Calculated properties

| Crystal | Space group | Theory | B/G | Longitudinal elastic wave velocity (v_l) [km/s] | Speed of sound (transverse waves) [km/s] | Mean sound velocity v_m [km/s] | Debye temperature θ_D [K] | Minimum lattice thermal conductivity [W/m-K] |
|---|---|---|---|---|---|---|---|---|
| Sr4CoO6 | R-3c | r2SCAN+U | 1.73 | 5.80 | 3.31 | 3.68 | 452 | 1.2 |